Calculated properties

At the r²SCAN level, Ga6RhLa in P4/mmm, tetragonal shows a states at the Fermi level per eV per atom of its element (La 5d) of 0.38, a states at the Fermi level per eV per atom of its element (La 4f) of 0.14, a states at the Fermi level per eV per atom of its element (Rh 4d) of 0.31, a states at the Fermi level per eV per atom of its element (Ga 4s) of 0.038 and a states at the Fermi level per eV per atom of its element (Ga 4p) of 0.23.